First-principles data

- Si hopping along Si¹⁺-Si¹⁺-O at a Si(110)/SiO2 interface, model A (entry 61: Si-Si 2.31 Å, Si-O-Si 150°) at -0.1% strain: r²SCAN (CP2K, relaxed, arrangements: 3) energy difference for the hop (final minus initial) -2.19 eV
- Ge migration along O-Si⁴⁺-O in amorphous SiO$_2$ under +1.5% strain (model E, around site 25, Si-O-Si angles 120° and 124°): HSE energy difference for the hop (final minus initial) 0.430 eV